{"formula": "Sn3Au6Ba2", "sg": "P-62m, No. 189", "xc": "r2SCAN meta-GGA", "electrons per atom (filled shells, Sn 5p)": 3.2, "band centre from the Fermi level (filled shells, Sn 5p) [eV]": -2.98}
{"formula": "K2Ba(SO4)2", "sg": "R-3m", "xc": "r2SCAN meta-GGA", "electrons per atom (filled shells, K 3p)": 6.0, "band centre from the valence band top (filled shells, K 3p) [eV]": -11.05, "electrons per atom (filled shells, Ba 5p)": 6.0, "band centre from the valence band top (filled shells, Ba 5p) [eV]": -10.00, "electrons per atom (filled shells, S 3p)": 1.2, "band centre from the valence band top (filled shells, S 3p) [eV]": -5.66}
{"formula": "Mg3Ni2Si", "sg": "Fd-3m", "xc": "r2SCAN meta-GGA", "electrons per atom (filled shells, Ni 3d)": 9.0, "band centre from the Fermi level (filled shells, Ni 3d) [eV]": -2.03, "electrons per atom (filled shells, Si 3p)": 3.6, "band centre from the Fermi level (filled shells, Si 3p) [eV]": -4.11}
{"formula": "Mg8Ga2Sn", "sg": "C2/m", "xc": "r2SCAN meta-GGA", "electrons per atom (filled shells, Sn 5p)": 4.3, "band centre from the Fermi level (filled shells, Sn 5p) [eV]": -2.85}
{"formula": "AlSiO3", "sg": "P-31m, No. 162", "xc": "r2SCAN meta-GGA", "electrons per atom (filled shells, Al 3p)": 0.7, "band centre from the valence band top (filled shells, Al 3p) [eV]": -5.18, "electrons per atom (filled shells, Si 3p)": 1.3, "band centre from the valence band top (filled shells, Si 3p) [eV]": -4.38, "electrons per atom (filled shells, O 2p)": 5.2, "band centre from the valence band top (filled shells, O 2p) [eV]": -3.83}
{"formula": "Mg3HfRh4", "sg": "R-3m", "xc": "r2SCAN meta-GGA", "electrons per atom (filled shells, Hf 5d)": 2.9, "band centre from the Fermi level (filled shells, Hf 5d) [eV]": -2.96, "electrons per atom (filled shells, Rh 4d)": 8.7, "band centre from the Fermi level (filled shells, Rh 4d) [eV]": -2.25}
{"formula": "C14H14Cl2N2O4Pt", "sg": "C2/c, No. 15", "xc": "r2SCAN+rVV10", "electrons per atom (filled shells, N 2p)": 3.5, "band centre from the valence band top (filled shells, N 2p) [eV]": -6.00, "electrons per atom (filled shells, H 1s)": 0.7, "band centre from the valence band top (filled shells, H 1s) [eV]": -6.00, "electrons per atom (filled shells, Pt 5d)": 8.5, "band centre from the valence band top (filled shells, Pt 5d) [eV]": -1.35}
{"formula": "AuRbBr2", "sg": "R-3m, No. 166", "xc": "r2SCAN+rVV10", "electrons per atom (filled shells, Rb 4p)": 6.0, "band centre from the valence band top (filled shells, Rb 4p) [eV]": -9.54, "electrons per atom (filled shells, Au 5d)": 9.7, "band centre from the valence band top (filled shells, Au 5d) [eV]": -1.46, "electrons per atom (filled shells, Br 4p)": 5.6, "band centre from the valence band top (filled shells, Br 4p) [eV]": -1.75}
{"formula": "CeSc3Ru3", "sg": "R3m", "xc": "r2SCAN meta-GGA", "electrons per atom (filled shells, Ru 4d)": 7.4, "band centre from the Fermi level (filled shells, Ru 4d) [eV]": -2.37}
{"formula": "CrTeCl", "sg": "P3m1, No. 156", "xc": "r2SCAN+rVV10", "electrons per atom (filled shells, Cl 3p)": 5.5, "band centre from the valence band top (filled shells, Cl 3p) [eV]": -4.74}
{"formula": "Ag4Sr3Ge2", "sg": "C2/m, No. 12", "xc": "r2SCAN meta-GGA", "electrons per atom (filled shells, Ag 4d)": 9.9, "band centre from the Fermi level (filled shells, Ag 4d) [eV]": -4.83, "electrons per atom (filled shells, Ge 4s)": 1.7, "band centre from the Fermi level (filled shells, Ge 4s) [eV]": -8.06, "electrons per atom (filled shells, Ge 4p)": 3.8, "band centre from the Fermi level (filled shells, Ge 4p) [eV]": -1.61}
{"formula": "Sn2AlLa", "sg": "P4/mmm, No. 123", "xc": "r2SCAN meta-GGA", "electrons per atom (filled shells, La 5d)": 2.5, "band centre from the Fermi level (filled shells, La 5d) [eV]": -2.66, "electrons per atom (filled shells, La 4f)": 0.2, "band centre from the Fermi level (filled shells, La 4f) [eV]": -1.17, "electrons per atom (filled shells, Al 3p)": 1.7, "band centre from the Fermi level (filled shells, Al 3p) [eV]": -2.82}